DFT results

Compound; Symmetry; System; Method; Remark; Result
Ni3Sn; Pmmn; neutral Ni vacancy (site 1 of 2), 32-atom cell; PBEsol; -; "average outward breathing displacement of the defect's nearest neighbours -0.018 Å; largest displacement magnitude among host-lattice atoms 0.125 Å"
Nb2Cr2CN; P4mm; (110) surface, 4.3 Å film; r2SCAN; doubtful; electronic DOS in a window of about ±0.2 eV centered on the Fermi energy 0.503 states/eV per atom
ScNbSi2(100); Pmn21, no. 31; 3.7 Å thin film; PBE; -; ionization potential (IP) 4.1 eV
Pb3S2Te; P-3m1, no. 164; Se_Te, substitution level 1/4; LAK; doubtful: it includes the strain energy of another functional's geometry; substitutional energy -0.5 eV